DFT results

compound & symmetry & system & functional & remark & result \\
\hline
β-silicon nitride & - & point defect Mg_Si, neutral defect with 2 unpaired electrons, concentration 1 × 10²⁰ cm⁻³ & r²SCAN + T-matrix and Boltzmann transport & this method missed its lab check; leaves out scattering by the defect's spin or reorientation; this method makes the pure crystal's conductivity far too high; the force constants are rough; sensitive to a small gap between the defect's levels & average rate of phonon scattering by defects at 2 THz 3.3 ns⁻¹; average rate of phonon scattering by defects at 3 THz 39 ns⁻¹; average rate of phonon scattering by defects at 4 THz 56 ns⁻¹; average rate of phonon scattering by defects at 6 THz 280 ns⁻¹; average rate of phonon scattering by defects at 8 THz 220 ns⁻¹; average rate of phonon scattering by defects at 12 THz 160 ns⁻¹ \\
wurtzite zinc oxide & - & point defect Hf_Zn, charge state +2, free-carrier scattering neglected, defect concentration 1 × 10²⁰ cm⁻³ & HSE06 (partly with r²SCAN force constants) + T-matrix and Boltzmann transport & the same calculation in r2SCAN missed its lab check on dopants that give free carriers; the defect's scattering is probably a little low; the change in the bonds probably reaches beyond the atoms calculated; the longest shear waves are probably too slow & average rate of phonon scattering by defects at 0.5 THz 0.46 ns⁻¹; average rate of phonon scattering by defects at 1 THz 8.0 ns⁻¹ \\
beta-gallium oxide & - & point defect Be_Ga, Ga tetrahedral site, q = -1, defect density 1e20 cm⁻³, without phonon–carrier scattering & HSE06 (partly with r²SCAN force constants) + T-matrix and Boltzmann transport & the same calculation in r2SCAN missed its lab check on dopants that give free carriers; the defect's scattering is probably a little low; the change in the bonds probably reaches beyond the atoms calculated; the longest shear waves are probably too slow & average rate of phonon scattering by defects at 1 THz 0.11 ns⁻¹ \\
diamond-cubic germanium & - & point defect N_Ge, charge state -1, free-carrier scattering neglected, defect concentration 1 × 10²⁰ cm⁻³ & PBEsol (partly with r²SCAN force constants) + T-matrix and Boltzmann transport & the same calculation in r2SCAN missed its lab check on dopants that give free carriers; from a small supercell, whose images affect the defect strongly; the host's gap nearly or wholly closes in this functional; the force constants are rough & average rate of phonon scattering by defects at 0.5 THz 0.052 ns⁻¹; average rate of phonon scattering by defects at 1 THz 0.88 ns⁻¹; average rate of phonon scattering by defects at 1.5 THz 5.5 ns⁻¹; average rate of phonon scattering by defects at 2 THz 23 ns⁻¹; average rate of phonon scattering by defects at 3 THz 35 ns⁻¹; average rate of phonon scattering by defects at 4 THz 9.0 ns⁻¹ \\
α-Al2O3 & R-3c & interstitial Li, charge +1, no free-carrier scattering, 1e20 defects/cm³ & r²SCAN + T-matrix and Boltzmann transport & this method missed its lab check on dopants that give free carriers; the defect's scattering is probably a little low & average rate of phonon scattering by defects at 2 THz 0.092 ns⁻¹; average rate of phonon scattering by defects at 3 THz 0.46 ns⁻¹; average rate of phonon scattering by defects at 4 THz 1.6 ns⁻¹; average rate of phonon scattering by defects at 6 THz 14 ns⁻¹; average rate of phonon scattering by defects at 8 THz 65 ns⁻¹; average rate of phonon scattering by defects at 12 THz 100 ns⁻¹ \\
zinc-blende GeSi & - & point defect Nb_Ge, ordered structure, charge state +1, off-center Nb, free-carrier scattering neglected, defect concentration 1 × 10²⁰ cm⁻³ & r²SCAN + T-matrix and Boltzmann transport & this method missed its lab check on dopants that give free carriers; the real, disordered material conducts heat much less well & average rate of phonon scattering by defects at 0.5 THz 0.035 ns⁻¹; average rate of phonon scattering by defects at 1 THz 0.61 ns⁻¹; average rate of phonon scattering by defects at 1.5 THz 4.0 ns⁻¹; average rate of phonon scattering by defects at 2 THz 23 ns⁻¹; average rate of phonon scattering by defects at 3 THz 83 ns⁻¹; average rate of phonon scattering by defects at 4 THz 69 ns⁻¹ \\
zinc-blende boron arsenide & - & point defect F_As, q = +1, S = 1/2, F relaxed off-site, no electron-phonon scattering, defect density 1e20 cm⁻³ & HSE06 (partly with r²SCAN force constants) + T-matrix and Boltzmann transport & the same calculation in r2SCAN missed its lab check on dopants that give free carriers; leaves out scattering by the defect's spin or reorientation; from a small supercell, whose images affect the defect strongly & average rate of phonon scattering by defects at 1.5 THz 1.9 ns⁻¹; average rate of phonon scattering by defects at 2 THz 7.3 ns⁻¹; average rate of phonon scattering by defects at 3 THz 120 ns⁻¹; average rate of phonon scattering by defects at 4 THz 120 ns⁻¹; average rate of phonon scattering by defects at 6 THz 100 ns⁻¹; average rate of phonon scattering by defects at 8 THz 110 ns⁻¹ \\
bromellite (beryllium oxide) & - & point defect P_O, charge state -1, free-carrier scattering neglected, defect concentration 1 × 10²⁰ cm⁻³ & r²SCAN + T-matrix and Boltzmann transport & this method missed its lab check on dopants that give free carriers; the defect's scattering is probably a little low; the change in the bonds probably reaches beyond the atoms calculated & average rate of phonon scattering by defects at 3 THz 0.92 ns⁻¹; average rate of phonon scattering by defects at 4 THz 3.8 ns⁻¹; average rate of phonon scattering by defects at 6 THz 44 ns⁻¹; average rate of phonon scattering by defects at 8 THz 210 ns⁻¹; average rate of phonon scattering by defects at 12 THz 120 ns⁻¹; average rate of phonon scattering by defects at 16 THz 120 ns⁻¹ \\
zinc-blende gallium arsenide & F-43m & point defect Ni_i, 1 × 10²⁰ neutral defects per cubic centimeter & PBEsol (partly with r²SCAN force constants) + T-matrix and Boltzmann transport & the same calculation in r2SCAN missed its lab check; rough, as an atom is too loosely held to be harmonic & average rate of phonon scattering by defects at 0.5 THz 0.027 ns⁻¹; average rate of phonon scattering by defects at 1 THz 0.85 ns⁻¹; average rate of phonon scattering by defects at 1.5 THz 41 ns⁻¹; average rate of phonon scattering by defects at 2 THz 68 ns⁻¹; average rate of phonon scattering by defects at 3 THz 67 ns⁻¹; average rate of phonon scattering by defects at 4 THz 9.2 ns⁻¹ \\
wurtzite gallium nitride & - & point defect Pt_Ga, neutral defect with 3 unpaired electrons, concentration 1 × 10²⁰ cm⁻³ & r²SCAN + T-matrix and Boltzmann transport & this method missed its lab check; leaves out scattering by the defect's spin or reorientation & average rate of phonon scattering by defects at 1 THz 0.34 ns⁻¹; average rate of phonon scattering by defects at 1.5 THz 4.8 ns⁻¹; average rate of phonon scattering by defects at 2 THz 230 ns⁻¹; average rate of phonon scattering by defects at 3 THz 41 ns⁻¹; average rate of phonon scattering by defects at 4 THz 33 ns⁻¹; average rate of phonon scattering by defects at 6 THz 52 ns⁻¹ \\
carbon & Fd-3m & point defect Sc_C, charge state -1, free-carrier scattering neglected, defect concentration 1 × 10²⁰ cm⁻³ & r²SCAN + T-matrix and Boltzmann transport & this method missed its lab check on dopants that give free carriers & average rate of phonon scattering by defects at 4 THz 35 ns⁻¹; average rate of phonon scattering by defects at 6 THz 88 ns⁻¹; average rate of phonon scattering by defects at 8 THz 40 ns⁻¹; average rate of phonon scattering by defects at 12 THz 89 ns⁻¹; average rate of phonon scattering by defects at 16 THz 190 ns⁻¹; average rate of phonon scattering by defects at 24 THz 130 ns⁻¹ \\
4H-silicon carbide & - & point defect Ga_C, 4H phase, 1×10²⁰ defects/cm³ on C h sites, +1 charge state, spin moment 2 μB each, excluding scattering by free carriers & HSE06 (partly with r²SCAN force constants) + T-matrix and Boltzmann transport & the same calculation in r2SCAN missed its lab check on dopants that give free carriers; the defect's scattering is probably a little low; leaves out scattering by the defect's spin or reorientation; from a small supercell, whose images affect the defect strongly & average rate of phonon scattering by defects at 2 THz 1.4 ns⁻¹; average rate of phonon scattering by defects at 3 THz 14 ns⁻¹; average rate of phonon scattering by defects at 4 THz 420 ns⁻¹; average rate of phonon scattering by defects at 6 THz 200 ns⁻¹; average rate of phonon scattering by defects at 8 THz 200 ns⁻¹; average rate of phonon scattering by defects at 12 THz 140 ns⁻¹ \\
zinc-blende aluminum arsenide & F-43m & point defect H_As, 1E20 defects/cm3 of charge +2, H relaxes away from the ideal site, phonon scattering by carriers not included & PBEsol (partly with r²SCAN force constants) + T-matrix and Boltzmann transport & the same calculation in r2SCAN missed its lab check on dopants that give free carriers; the defect's scattering is probably a little low & average rate of phonon scattering by defects at 0.5 THz 0.16 ns⁻¹; average rate of phonon scattering by defects at 1 THz 3.0 ns⁻¹; average rate of phonon scattering by defects at 1.5 THz 23 ns⁻¹; average rate of phonon scattering by defects at 2 THz 120 ns⁻¹; average rate of phonon scattering by defects at 3 THz 110 ns⁻¹; average rate of phonon scattering by defects at 4 THz 110 ns⁻¹ \\
zinc-blende aluminum phosphide & F-43m & point defect Ta_Al, neutral defect with 2 unpaired electrons, concentration 1 × 10²⁰ cm⁻³ & HSE06 (partly with r²SCAN force constants) + T-matrix and Boltzmann transport & the same calculation in r2SCAN missed its lab check; leaves out scattering by the defect's spin or reorientation & average rate of phonon scattering by defects at 1 THz 1.8 ns⁻¹; average rate of phonon scattering by defects at 1.5 THz 22 ns⁻¹; average rate of phonon scattering by defects at 2 THz 450 ns⁻¹; average rate of phonon scattering by defects at 3 THz 89 ns⁻¹; average rate of phonon scattering by defects at 4 THz 90 ns⁻¹; average rate of phonon scattering by defects at 6 THz 77 ns⁻¹ \\
wurtzite aluminum nitride & - & point defect Sn_Al, charge state -1, free-carrier scattering neglected, defect concentration 1 × 10²⁰ cm⁻³ & PBEsol (partly with r²SCAN force constants) + T-matrix and Boltzmann transport & the same calculation in r2SCAN missed its lab check on dopants that give free carriers; the defect's scattering is probably a little low & average rate of phonon scattering by defects at 2 THz 120 ns⁻¹; average rate of phonon scattering by defects at 3 THz 85 ns⁻¹; average rate of phonon scattering by defects at 4 THz 190 ns⁻¹; average rate of phonon scattering by defects at 6 THz 120 ns⁻¹; average rate of phonon scattering by defects at 8 THz 140 ns⁻¹; average rate of phonon scattering by defects at 12 THz 150 ns⁻¹ \\
rutile germanium dioxide & P4_2/mnm & point defect N_O, charge state -1, free-carrier scattering neglected, defect concentration 1 × 10²⁰ cm⁻³ & PBEsol (partly with r²SCAN force constants) + T-matrix and Boltzmann transport & the same calculation in r2SCAN missed its lab check on dopants that give free carriers; the defect's scattering is probably a little low & average rate of phonon scattering by defects at 1.5 THz 0.036 ns⁻¹; average rate of phonon scattering by defects at 2 THz 0.11 ns⁻¹; average rate of phonon scattering by defects at 3 THz 0.80 ns⁻¹; average rate of phonon scattering by defects at 4 THz 4.7 ns⁻¹; average rate of phonon scattering by defects at 6 THz 26 ns⁻¹; average rate of phonon scattering by defects at 8 THz 20 ns⁻¹ \\
zinc-blende gallium antimonide & - & point defect In_Ga, 1 × 10²⁰ neutral defects per cubic centimeter & HSE06 (partly with r²SCAN force constants) + T-matrix and Boltzmann transport & the same calculation in r2SCAN missed its lab check & average rate of phonon scattering by defects at 0.5 THz 0.015 ns⁻¹; average rate of phonon scattering by defects at 1 THz 0.54 ns⁻¹; average rate of phonon scattering by defects at 1.5 THz 33 ns⁻¹; average rate of phonon scattering by defects at 2 THz 24 ns⁻¹; average rate of phonon scattering by defects at 3 THz 1.9 ns⁻¹ \\
monoclinic HfO2 & P21/c & interstitial H, charge +1, no free-carrier scattering, 1e20 defects/cm³ & r²SCAN + T-matrix and Boltzmann transport & this method missed its lab check on dopants that give free carriers; the defect's scattering is probably a little low; the host's anharmonic force constants fit less well than usual & average rate of phonon scattering by defects at 1.5 THz 0.41 ns⁻¹; average rate of phonon scattering by defects at 2 THz 1.5 ns⁻¹; average rate of phonon scattering by defects at 3 THz 9.8 ns⁻¹; average rate of phonon scattering by defects at 4 THz 23 ns⁻¹; average rate of phonon scattering by defects at 6 THz 40 ns⁻¹; average rate of phonon scattering by defects at 8 THz 51 ns⁻¹ \\
zinc-blende InP & F-43m & Mo on In's site, charge +1, 2 unpaired electrons, no free-carrier scattering, 1e20 defects/cm³ & PBEsol (partly with r²SCAN force constants) + T-matrix and Boltzmann transport & the same calculation in r2SCAN missed its lab check on dopants that give free carriers; the defect's scattering is probably a little low; leaves out scattering by the defect's spin or reorientation & average rate of phonon scattering by defects at 0.5 THz 0.020 ns⁻¹; average rate of phonon scattering by defects at 1 THz 0.94 ns⁻¹; average rate of phonon scattering by defects at 1.5 THz 15 ns⁻¹; average rate of phonon scattering by defects at 2 THz 48 ns⁻¹; average rate of phonon scattering by defects at 3 THz 8.1 ns⁻¹ \\
cubic indium arsenide & F-43m & point defect Sb_As, 1 × 10²⁰ neutral defects per cubic centimeter & PBEsol (partly with r²SCAN force constants) + T-matrix and Boltzmann transport & the same calculation in r2SCAN missed its lab check; the host's gap nearly or wholly closes in this functional & average rate of phonon scattering by defects at 0.5 THz 0.023 ns⁻¹; average rate of phonon scattering by defects at 1 THz 1.7 ns⁻¹; average rate of phonon scattering by defects at 1.5 THz 24 ns⁻¹; average rate of phonon scattering by defects at 2 THz 14 ns⁻¹ \\
magnesium oxide & Fm-3m & point defect H_i, charge state -1, free-carrier scattering neglected, defect concentration 1 × 10²⁰ cm⁻³ & HSE06 (partly with r²SCAN force constants) + T-matrix and Boltzmann transport & the same calculation in r2SCAN missed its lab check on dopants that give free carriers; the defect's scattering is probably a little low & average rate of phonon scattering by defects at 2 THz 8.1 ns⁻¹; average rate of phonon scattering by defects at 3 THz 49 ns⁻¹; average rate of phonon scattering by defects at 4 THz 140 ns⁻¹; average rate of phonon scattering by defects at 6 THz 310 ns⁻¹; average rate of phonon scattering by defects at 8 THz 140 ns⁻¹; average rate of phonon scattering by defects at 12 THz 150 ns⁻¹ \\
3C-gallium phosphide & - & point defect O_i, 1 × 10²⁰ neutral defects per cubic centimeter & HSE06 (partly with r²SCAN force constants) + T-matrix and Boltzmann transport & the same calculation in r2SCAN missed its lab check; rough, as an atom is too loosely held to be harmonic & average rate of phonon scattering by defects at 0.5 THz 0.0029 ns⁻¹; average rate of phonon scattering by defects at 1 THz 0.12 ns⁻¹; average rate of phonon scattering by defects at 1.5 THz 32 ns⁻¹; average rate of phonon scattering by defects at 2 THz 7.3 ns⁻¹; average rate of phonon scattering by defects at 3 THz 44 ns⁻¹ \\
diamond cubic Si & Fd-3m & Ti on Si's site, neutral, 1e20 defects/cm³ & PBEsol (partly with r²SCAN force constants) + T-matrix and Boltzmann transport & the same calculation in r2SCAN missed its lab check; from a small supercell, whose images affect the defect strongly & average rate of phonon scattering by defects at 1 THz 0.75 ns⁻¹; average rate of phonon scattering by defects at 1.5 THz 5.4 ns⁻¹; average rate of phonon scattering by defects at 2 THz 93 ns⁻¹; average rate of phonon scattering by defects at 3 THz 270 ns⁻¹; average rate of phonon scattering by defects at 4 THz 160 ns⁻¹; average rate of phonon scattering by defects at 6 THz 110 ns⁻¹ \\
c-boron phosphide & - & point defect N_i, charge state +1, free-carrier scattering neglected, defect concentration 1 × 10²⁰ cm⁻³ & r²SCAN + T-matrix and Boltzmann transport & this method missed its lab check on dopants that give free carriers & average rate of phonon scattering by defects at 1.5 THz 0.13 ns⁻¹; average rate of phonon scattering by defects at 2 THz 0.44 ns⁻¹; average rate of phonon scattering by defects at 3 THz 2.9 ns⁻¹; average rate of phonon scattering by defects at 4 THz 15 ns⁻¹; average rate of phonon scattering by defects at 6 THz 170 ns⁻¹; average rate of phonon scattering by defects at 8 THz 110 ns⁻¹ \\
rutile SnO2 & P42/mnm & C on Sn's site, neutral, C relaxed off the site, like an interstitial beside a vacancy, 1e20 defects/cm³ & HSE06 (partly with r²SCAN force constants) + T-matrix and Boltzmann transport & the same calculation in r2SCAN missed its lab check & average rate of phonon scattering by defects at 1.5 THz 9.0 ns⁻¹; average rate of phonon scattering by defects at 2 THz 38 ns⁻¹; average rate of phonon scattering by defects at 3 THz 170 ns⁻¹; average rate of phonon scattering by defects at 4 THz 130 ns⁻¹; average rate of phonon scattering by defects at 6 THz 200 ns⁻¹; average rate of phonon scattering by defects at 8 THz 140 ns⁻¹ \\
indium gallium zinc oxide & R3m & point defect As_Ga, ordered structure, +2 charge state, defect concentration 1×10²⁰ cm⁻³, electron-phonon scattering neglected & HSE06 (partly with r²SCAN force constants) + T-matrix and Boltzmann transport & the same calculation in r2SCAN missed its lab check on dopants that give free carriers; the defect's scattering is probably a little low; the real, disordered material conducts heat much less well & average rate of phonon scattering by defects at 0.5 THz 0.010 ns⁻¹; average rate of phonon scattering by defects at 1 THz 0.14 ns⁻¹; average rate of phonon scattering by defects at 1.5 THz 0.61 ns⁻¹; average rate of phonon scattering by defects at 2 THz 1.9 ns⁻¹; average rate of phonon scattering by defects at 3 THz 28 ns⁻¹; average rate of phonon scattering by defects at 4 THz 36 ns⁻¹ \\